1. 1T-SnSe₂ [P3̄m1, trigonal], temperature: 900, bands: hse06, doping: 19: Boltzmann transport at a constant relaxation time (r2SCAN's bands fitted to HSE06's, with spin-orbit coupling) Seebeck coefficient at 900 K and an electron concentration of 10¹⁹ cm⁻³ in the constant relaxation time approximation -445 μV/K, electron conductivity effective mass at 900 K and a carrier concentration of 10¹⁹ cm⁻³ 0.33 m_e, Fermi surface complexity factor at an electron concentration of 10¹⁹ cm⁻³ and 900 K 5.9, n-type PF_max (900 K, τ = 10 fs) 69.8 μW/(cm K²), best-axis power factor S²σ at optimal electron doping at 900 K for a relaxation time of 10 fs 86.4 μW/(cm K²), n-type PF_best/PF_worst at 900 K and the optimal doping for the best axis 2.4
2. CuMg2InSe4 [Pmn21]: r2SCAN meta-GGA shear modulus of elasticity 19 GPa, Young's modulus E 52 GPa
3. Si2BP [P2221]: r2SCAN meta-GGA density 2.62 g/cm^3, energy relative to competing phases 183 meV/atom, atomisation energy per atom 4.79 eV/atom
4. AgAlTe2 [I-42d], temperature: 300, grain: 20, mass of: Ag, mass: 6.9: Boltzmann equation in r2SCAN, with Ag's mass set to 6.9 wave-like tunneling fraction of the lattice thermal conductivity at 300 K from the Boltzmann transport equation in r2SCAN with the mass of one element altered 2.46 %, Γ_4ph/Γ_total of heat-carrying phonons at 300 K (r2SCAN, BTE, mass of one element changed) 19.1 %, phonon mean free path at 50% cumulative lattice thermal conductivity at 300 K (BTE, r2SCAN, one element's mass changed) 57.4 nm, lattice thermal conductivity along the a axis at 300 K from the Boltzmann transport equation in r2SCAN with the atomic mass of one element changed 4.30 W m⁻¹ K⁻¹, phonon thermal conductivity along the b axis at T = 300 K from r²SCAN Boltzmann transport calculations with the mass of one atomic species modified 4.30 W m⁻¹ K⁻¹, lattice thermal conductivity along the c axis at 300 K (BTE, r2SCAN, one element's mass modified) 4.00 W m⁻¹ K⁻¹
5. lithium niobium oxide LiNb₃O₈ [P2₁/c, monoclinic], (001) surface: r2SCAN meta-GGA surface energy per unit area 0.74 J m⁻²
6. tetragonal Y₂Ge₂O₇, temperature: 300: Boltzmann equation in r2SCAN r2SCAN Boltzmann-equation mean phonon linewidth relative to frequency at 300 K 1.92 %, off-diagonal share of the lattice thermal conductivity at 300 K from r2SCAN Boltzmann transport 14.25 %
7. Ag2CdSiTe2Se2 [C2]: r2SCAN+rVV10 density 5.73 g/cm^3, energy relative to competing phases 60 meV/atom, atomisation energy per atom 3.15 eV/atom
8. yttrium scandium oxide YScO₃ [Pnma, orthorhombic]: r2SCAN meta-GGA E_f -3.85 eV/atom
9. beta-pyrochlore RbOs₂O₆: r2SCAN meta-GGA (remark: only rough, in a semimetal) principal plasma energy ratio ħω_p,mid/ħω_p,max 0.92
10. pyrite IrO₂: Meep, on r2SCAN ER of the wire-grid polarizer (WGP) at 193 nm 30.4 dB, transmission of the wire grid at 193 nm 26 %
11. strontium iron oxide Sr₃Fe₂O₅ [Immm, orthorhombic]: HSE06 hybrid DFT theoretical min. direct gap 2.31 eV
12. Hf₂VFeAl₂ intermetallic [Amm2, orthorhombic]: r2SCAN meta-GGA theoretical energy band gap 0.00 eV
13. orthorhombic LaTiO₃: G0W0@r2SCAN reduction in band dispersion at EF by G₀W₀ corrections to r²SCAN -5 %, occupied band width W_occ (G0W0 starting from r²SCAN) 0.92 eV, G0W0 quasiparticle weight at the Fermi level (r2SCAN starting point) 0.535
14. yttrium indium nitride Y₄In₂N [I4/mmm, tetragonal], temperature: 300: r2SCAN meta-GGA (remark: without scattering by electrons; metallic, and in good metals electrons carry most of the heat; the lattice part leaves out scattering by electrons, so may be too high) maximum directional lattice thermal conductivity at 300 K from the Boltzmann transport equation with r2SCAN 4.58 W m⁻¹ K⁻¹, isotopically pure average lattice thermal conductivity at 300 K (r2SCAN, BTE) 3.47 W m⁻¹ K⁻¹, lattice thermal conductivity κa at 300 K from r2SCAN BTE calculations 4.58 W m⁻¹ K⁻¹, lattice thermal conductivity along the b axis at 300 K (BTE, r2SCAN) 4.58 W m⁻¹ K⁻¹, c-axis phonon thermal conductivity κph at T = 300 K (Boltzmann transport equation, r²SCAN meta-GGA) 1.26 W m⁻¹ K⁻¹
15. Li2ZnGeO4 [Pc]: TASK theoretical direct–fundamental bandgap difference (TASK) 0.00 eV
16. Ti₂Ni₂In intermetallic [P4₂/mnm, tetragonal]: r2SCAN meta-GGA r2SCAN electron-phonon resistivity at 300 K in the lowest-resistivity direction, including any SOC correction 34.09 uOhm cm, ρph(300 K) × density 450.3 μΩ cm g/cm³
17. platinum titanium nitride PtTi₃N₂ [P6₃/mmc, hexagonal]: r2SCAN, from the optical spectrum plasma frequency ωp of the free electrons 3.90 eV
18. Tc₈Co intermetallic [I4/mmm, tetragonal]: r2SCAN meta-GGA net magnetic moment μ 0.00 μB/atom
19. Ca3Ir4Si4 [I-43m]: r2SCAN meta-GGA compression modulus 145 GPa
20. Sb3Se2S [P-3m1]: vdW-DF-cx net magnetic moment μ 0.00 μB/atom
21. CuMg2GaSe4 [I-42m]: r2SCAN meta-GGA density 4.30 g/cm^3, energy relative to competing phases 30 meV/atom, atomisation energy per atom 3.53 eV/atom
22. LiGa2AsSe2 [I-4m2]: r2SCAN meta-GGA compression modulus 48 GPa
23. titanium chromium carbide Ti₂Cr₂C₃ [R3̄m, rhombohedral], spin polarisation off: r2SCAN meta-GGA V/N 10.0 Å3/atom
24. NaPt₃Ga₂ intermetallic [P6/mmm, hexagonal], (303̄1) surface: r2SCAN meta-GGA work function φ 4.28 eV
25. Y2AuSn [Amm2]: r2SCAN+rVV10 net magnetic moment μ 0.00 μB/atom
26. ordered GaSb₀.₇₅P₀.₂₅ [P4̄3m, cubic]: r2SCAN+rVV10 net magnetic moment μ 0.00 μB/atom
27. cesium strontium lanthanum fluoride CsSrLaF₆ [P6̄, hexagonal]: PBE0 theoretical min. direct gap 9.64 eV, density 5.21 g/cm^3
28. manganese arsenide Mn₃As [Cmcm, orthorhombic]: r2SCAN+DMFT at 600 K with no U on the anions and a fixed double counting, paramagnetic, from the conductivity under 0.5 eV DMFT plasma energy from the partial conductivity sum rule with a cutoff of 0.5 eV 3.23 eV
29. Zr₂SnC MAX phase (101̄0): r2SCAN meta-GGA work function φ 3.74 eV
30. potassium zinc oxide K₂Zn₃O₄ [C2/c, monoclinic]: r2SCAN meta-GGA maximum directional lattice thermal conductivity at 300 K from the Boltzmann transport equation with r2SCAN 3.53 W m⁻¹ K⁻¹
31. tin bromide SnBr₂ [Pnma, orthorhombic], (103) surface: r2SCAN+rVV10 surface energy per unit area 0.22 J m⁻²
32. lanthanum bismuth aluminum oxide LaBiAl₂O₆ [Imm2, orthorhombic]: r2SCAN meta-GGA density 7.52 g/cm^3, energy relative to competing phases 34 meV/atom, atomisation energy per atom 5.98 eV/atom